HfTi3O8 (hafnium titanium oxide) (No. 2), hydrogen interstitial by r2SCAN with HSE06 band edges => ZPL (h⁺ capture at q = 0) 3.55 eV, E_rel (h⁺ capture at q = 0) 0.55 eV, average vibrational quantum for hole capture by a center of charge 0 80 meV, Huang–Rhys factor (lower bound) for hole capture in the 0 charge state 6.9, classical barrier for nonradiative hole capture in charge state 0 4.06 eV, PL band maximum ħω_max for radiative capture of a VBM hole in charge state 0 3.00 eV
triclinic La2O9W2, niobium at the tungsten position, Wyckoff site 2i, x = 0.34, y = 0.35, z = 0.8 by r2SCAN with HSE06 band edges => ZPL of the conduction-band-to-defect transition (initial charge state 0) 3.44 eV, relaxation energy for electron capture in charge state 0 1.21 eV, average phonon energy ⟨ħω⟩ for electron trapping at a defect of charge 0 50 meV, lower limit on the Huang–Rhys factor for electron capture by a center of charge 0 24.2, classical electron capture barrier ΔE_b (initial charge 0) 1.02 eV, emission maximum assuming radiative electron capture by a center of charge 0 2.23 eV
C3H4CuN3S (No. 14) by r2SCAN+rVV10 => calculated E_g (direct) 2.60 eV
RbNdMo2O8 (rubidium neodymium molybdenum oxide) (No. 60), antisite neodymium on the molybdenum sublattice by r2SCAN with HSE06 band edges (remark: 4f levels left out) => transition level ε(3+/2+) measured from the VBM 0.78 eV, transition level ε(3+/2+) measured down from the CBM 4.35 eV, transition level ε(2+/+) measured from the VBM 1.46 eV, transition level ε(2+/+) measured down from the CBM 3.67 eV, transition level ε(+/0) measured from the VBM 1.58 eV, transition level ε(+/0) measured down from the CBM 3.55 eV
Al2O3 (aluminum oxide), Va(O)-mediated N(O) diffusion, corundum, singly positive by RPA+ on r2SCAN's orbitals (remark: this method missed its lab check) => energy barrier for migration in three dimensions 2.78 eV
wurtzite-stannite Cu2ZnGeS4 (Pmn21), (120) surface, ending in CuS over ZnS and CuS by r2SCAN => calculated electronic band gap of the surface 0.91 eV
wolframite-type magnesium molybdate, lithium at the magnesium position by r2SCAN with HSE06 band edges => emission linewidth at 300 K for electron capture by the 0 charge state 0.69 eV
low-temperature monoclinic bismuth(III) phosphate, vacant oxygen site, 4e site (0.41, 0.2, 0.12) by r2SCAN with HSE06 band edges (remark: further charges may be stable) => transition level ε(2+/0) measured from the VBM 3.17 eV, transition level ε(2+/0) measured down from the CBM 2.16 eV
EuIrAl4Si2 (europium iridium aluminum silicide) (No. 123), (102) facet, Al-terminated, with Si beneath by r2SCAN => Eu magnetic moment (topmost sites, within atomic spheres) 6.77 μ_B
GeS2 (germanium(IV) sulfide) (No. 137), aluminum at the germanium position, optimal growth conditions for forming the defect by r2SCAN+rVV10 with HSE06 band edges (remark: further charges may be stable) => formation energy (E_F = E_g/2) 0.34 eV
S5Sc6Si (No. 12), (10-1) facet, S5Sc6Si-terminated, with S5Sc6Si beneath by r2SCAN => E_vac − E_F 2.99 eV
Ba6S2SeTe3 (No. 12), nitrogen at the tellurium position, Wyckoff position 4g (0, 0.34, 0) by HSE06 => transition level ε(+/0) measured from the VBM 0.75 eV, transition level ε(+/0) measured down from the CBM 1.60 eV, transition level ε(0/−) measured from the VBM 1.39 eV, transition level ε(0/−) measured down from the CBM 0.96 eV
AgBSe2 (No. 2), (01-1) facet, Se-terminated, with B and Ag beneath, from the bulk band edges by HSE06 => electron affinity (EA) 4.28 eV
BaF2O7Si2Y2 (No. 2), zirconium at the yttrium position, 2i site at (0.17, 0.2, 0.62), under the growth conditions most favorable for the defect by r2SCAN with HSE06 band edges => formation energy (E_F = E_g/2) -0.05 eV
Ti-Ni-Rh compound Ti2Ni9Rh (No. 123), neutral vacant titanium site, titanium-rich environment by r2SCAN => E_form 3.19 eV
YAl3N4 (Cm), neutral Y vacancy, Y-rich by r2SCAN => ΔE_f without atomic relaxation 8.68 eV, Δμ_tot 1 μ_B
NdIrSi (P213), (100) surface, ending in Ir over Nd by r2SCAN => outward displacement of the outermost Ir atoms relative to the slab centre -0.07 angstrom
Co5B16 (cobalt boride) (No. 51), B–Co antisite pair, charge: 0 by r2SCAN => total energy change on exchanging the positions of two nearby atoms 3.02 eV
Sr2ZnSbP (P21/m), Sb vacancy by r2SCAN+rVV10 with HSE06 band edges (remark: further charges may be stable) => transition level ε(+/0) measured from the VBM 0.96 eV, transition level ε(+/0) measured down from the CBM 0.03 eV
ZrW2O8 (zirconium tungstate) (No. 198) by r2SCAN => E_f -2.66 eV atom⁻¹
ZnTe1−xSex (x = 0.622) (No. 216), statistically disordered mixed crystal by r2SCAN+rVV10 => mean first-shell distance R for Zn–Te pairs 2.60 angstrom, mean first-shell distance R for Zn–Se pairs 2.46 angstrom
AsBeGeP (No. 24), (110) facet, As-terminated, with BeGe beneath, from the bulk band edges by HSE06 => electron affinity (EA) 4.11 eV
STe4Zn5 (No. 44), fluorine at the sulfur position by HSE06 => transition level ε(+/−) measured from the VBM 1.23 eV, transition level ε(+/−) measured down from the CBM 0.74 eV
GeS3Si (No. 14), native silicon interstitial by HSE06 => transition level ε(0/−) measured from the VBM 2.21 eV, transition level ε(0/−) measured down from the CBM 0.69 eV, transition level ε(−/2−) measured from the VBM 2.56 eV, transition level ε(−/2−) measured down from the CBM 0.33 eV